Computed values

compound & symmetry & case & method & N(E) within ~0.2 eV of EF [states/eV per atom] & spin polarisation of the electronic states near the Fermi level [%] & largest single-site spin moment (m_max) [μ_B] & total energy per atom referenced to zero strain [meV/atom] & longitudinal stress in uniaxial tension (+) or compression (−) [GPa] \\
\hline
NaMoCl6 & R-3 & +1% axial strain in the [0001] direction & r²SCAN & 0.597 & 100 & 0.838 & 0.148 & 0.202 \\